DFT results

| Compound | Space group | Case | Theory | Result |
|---|---|---|---|---|
| AsCu7F5O7 | No. 43 | - | DFT-r2SCAN | magnetic moment 0.00 μB per atom |
| Sc2Zr4O8Se2S | P-3m1 | scheme: MBD-FI, parts: layers | HSE06+TS (on r²SCAN+rVV10's structures) | exfoliation energy in HSE06+TS 39.3 meV/Å² |